TiTa (No. 65) / DFT (PBEsol) / volume: 17.1 Å³ per atom
Sb2SeTe2 (No. 160), sheet, 1 layer / PBE+D3(BJ) / mean distance to the nearest neighbour: 2.947 Å / height between the outermost atoms: 7.285 Å / lattice constant a: 4.160 Å
(010) MnP-type PtSi surface, 3.6 Å film / r2SCAN meta-GGA (remark: doubtful) / density of states within about 0.4 eV of the Fermi level: 0.506 states/eV per atom
Ba3PbS2O10 (Cm) / PW91 / formation energy: -2.10 eV per atom
(001) C54 TiGe2 surface (No. 70), 8.8 Å film / DFT (PBEsol) / density of states within about 0.2 eV of the Fermi level: 0.943 states/eV per atom
ScAg, (110) film, about 7 Å thick, with Zn for the outermost Sc / DFT (PBEsol) / mean distance to the nearest neighbour: 2.732 Å / height between the outermost atoms: 4.491 Å / distance from a replaced site to the nearest atom of the rest of the film: 2.653 Å
(010) PdSeS surface (No. 14), 11.5 Å film / PET-OMAD-S (machine-learned potential) / surface energy: 0.64 J/m²
(010) TaW surface (No. 67), 9.2 Å film / r2SCAN meta-GGA / calculated band gap: 0.00 eV